formula & space group & system & method & remark & result \\
\hline
tetragonal BaMgAsCl & P4/nmm & - & PET-MAD-S 1.6 (machine-learned potential) & without LO-TO splitting & top zone-centre optical mode 293 cm-1 \\
orthorhombic HHgOF & Pnma & - & r2SCAN & - & E$_f$ -1.06 eV/atom \\
trigonal ScAlWO$_6$ & P312 & - & LAK & - & effective mass of electrons 1.31 m_e \\
orthorhombic Ba$_2$Cl$_5$ & Ibam & - & HSE06 & - & calculated VBM–CBM gap 0.00 eV \\
Ta2Ni & Fmmm & - & r2SCAN & - & density 15.12 g/cc; mean nearest-neighbor separation 2.611 angstrom; unit-cell parameter a 3.630 angstrom; b-axis length 4.199 angstrom; length of lattice vector c 12.12 angstrom; average distance from the Ta site to its 12 nearest neighbors 2.839 angstrom \\
monoclinic Ir$_4$In$_4$AlB & C2/m & - & HSE06 & - & average volume per atom 16.7 Å3/atom \\
hexagonal ZrCuAl & P6$_3$/mmc & - & TPSS & - & D(E) averaged from about 0.2 eV below to about 0.2 eV above E$_F$ 0.818 states/eV per atom \\
tetragonal W$_8$AlB$_3$ & P422 & - & PBEsol & - & D(E) averaged from about 0.4 eV below to about 0.4 eV above E$_F$ 0.584 states/eV per atom; Voigt–Reuss–Hill shear modulus 146.5 GPa; Hill-averaged Young's modulus 380.7 GPa; frequency of the highest optical mode at Γ in the computed cell 586.1 cm-1; Poisson's ratio (Hill) 0.299; longitudinal acoustic velocity (polycrystalline average) 5.569 km s⁻¹ \\
AgAu3In8 & Pm-3m & - & LDA & - & E$_f$ -0.24 eV/atom \\
monoclinic W$_2$TiMoSi$_4$ & Pm & - & PBEsol & - & intrinsic resistivity at 300 K 68.3 uOhm cm \\
SrMgAuSi2 & F222 & - & HSE12+SOC & - & D(E) averaged from about 0.4 eV below to about 0.4 eV above E$_F$ 0.185 states/eV per atom \\
trigonal HfTaNbC$_3$ & P-3m1 & - & BLYP & - & E$_f$ -0.85 eV/atom \\
orthorhombic Fr$_2$CdTe$_2$ & Ibam & - & r2SCAN & - & ε$_s$ 8.4 \\
triclinic CuAlCOCl$_4$ & P-1 & uniaxially strained by -0.5% along [100] & PET-OMat-S+D3(BJ) (machine-learned potential) & - & E$_{strain}$ 0.109 meV atom⁻¹; uniaxial stress (tension positive) -0.130 GPa \\
tetragonal WRuNi$_2$ & I-4m2 & - & MS-B86bl & - & D(E) averaged from about 0.2 eV below to about 0.2 eV above E$_F$ 0.808 states/eV per atom; mean Fermi speed 2.965 10⁵ m/s \\
tetragonal Pb$_4$HgS$_3$Se$_2$ & I4mm & - & r2SCAN & - & average volume per atom 26.8 Å3/atom \\